## Ag8Zn2Ga (space group C2/m)
SOGGA results
density of states within about 0.4 eV of the Fermi energy: 0.272 states/eV per atom

## Mg3Ga13 (space group Amm2)
MS-B86bl results
remark: doubtful
density of states within about 0.4 eV of the Fermi energy: 0.400 states/eV per atom

## Cu7BiO12 (space group Im-3)
r2SCAN results
density of states within about 0.4 eV of the Fermi energy: 0.373 states/eV per atom

## NaAlSi (space group P4/nmm), Ga incorporated on the Si sublattice, 1 out of 8
BLYP results
density of states within about 0.4 eV of the Fermi energy: 0.164 states/eV per atom

## La4Zn3Si5 (space group P-6m2), Cu incorporated on the Zn sublattice (site 1 of 2), 1 out of 9
r2SCAN results
density of states within about 0.4 eV of the Fermi energy: 0.444 states/eV per atom

## Hf6MnSn2 (space group P-62m), Ga substituting for Sn, 1 in 6
BLYP results
density of states within about 0.4 eV of the Fermi energy: 0.924 states/eV per atom

## NbAsTe (space group C2/m), W incorporated on the Nb sublattice, 1 out of 10
r²SCAN+SOC results
density of states within about 0.4 eV of the Fermi energy: 0.590 states/eV per atom

## Sr2PdNi3Sn4 (space group P-4m2), neutral Sn vacancy (site 2 of 3), 30-atom host supercell
r2SCAN results
density of states within about 0.4 eV of the Fermi energy: 0.654 states/eV per atom

## Hf4GeC2S (space group P-6m2)
r²SCAN+D3(BJ)-ATM results
density of states within about 0.4 eV of the Fermi energy: 0.286 states/eV per atom

## Ta2W2S3Se5 (space group P3m1), neutral W vacancy (site 2 of 2), 48-atom host supercell
optB88-vdW results
density of states within about 0.4 eV of the Fermi energy: 0.502 states/eV per atom

## TaNbW2C3 (space group R3m), neutral W vacancy (3-fold site), 28-atom host supercell
rev-vdW-DF2 results
density of states within about 0.4 eV of the Fermi energy: 0.408 states/eV per atom

## HfTi3Zn8 (space group P3m1)
PBEsol results
density of states within about 0.4 eV of the Fermi energy: 0.707 states/eV per atom
spin polarization near E_F: -10.85 %
largest on-site spin moment: 1.065 Bohr magnetons